First-principles data

antipolar orthorhombic Pbca ZrO2 with a gallium cation fraction of 6.25% and a compensating oxygen-vacancy concentration of 1.56% of O sites, clamped to the polar phase's (001) plane at +2% biaxial strain, in its own lowest orientation, one quasi-random Zr30Ga2O63 cell / r2SCAN+rVV10 / average Bader charge per Ga atom 1.99 e / average Bader charge per Zr atom 2.69 e / average Bader charge per O atom -1.34 e
layered hexagonal phase of GaN containing lithium at 16.7% and niobium at 16.7% of the cation sites, constrained to stay flat, stress-free, one quasi-random Ga32Li8Nb8N48 cell / r2SCAN+rVV10 / average Bader charge per Ga atom 1.69 e / average Bader charge per Li atom 0.88 e / average Bader charge per Nb atom 2.37 e / average Bader charge per N atom -1.67 e
zinc blende GaN with Zn on 8.33% of the cation sites and Ge on 8.33% of the cation sites, stress-free, one quasi-random Ga40Zn4Ge4N48 cell / r2SCAN+rVV10 / average Bader charge per Ga atom 1.66 e / average Bader charge per Ge atom 2.05 e / average Bader charge per Zn atom 1.11 e / average Bader charge per N atom -1.64 e
rs-GaN with 37.5 cation% Mg and 12.5 cation% W, stress-free, one quasi-random Ga24Mg18W6N48 cell / r2SCAN+rVV10 / average Bader charge per Ga atom 1.71 e / average Bader charge per Mg atom 1.72 e / average Bader charge per W atom 2.59 e / average Bader charge per N atom -1.82 e
wurtzite-type GaN with magnesium substituted on 16.7% and tin on 16.7% of the cation sites, stress-free, one quasi-random Ga32Mg8Sn8N48 cell / r2SCAN+rVV10 / average Bader charge per Ga atom 1.65 e / average Bader charge per Mg atom 1.70 e / average Bader charge per Sn atom 2.02 e / average Bader charge per N atom -1.72 e
layered hexagonal phase of GaN containing strontium at 8.33% and silicon at 8.33% of the cation sites, constrained to stay flat, stress-free, one quasi-random Ga40Sr4Si4N48 cell / r2SCAN+rVV10 / average Bader charge per Ga atom 1.67 e / average Bader charge per Sr atom 1.41 e / average Bader charge per Si atom 3.11 e / average Bader charge per N atom -1.77 e
rs-GaN with 25 cation% Be and 25 cation% Zr, stress-free, one quasi-random Ga24Be12Zr12N48 cell / r2SCAN+rVV10 / average Bader charge per Ga atom 1.69 e / average Bader charge per Zr atom 2.38 e / average Bader charge per Be atom 1.73 e / average Bader charge per N atom -1.87 e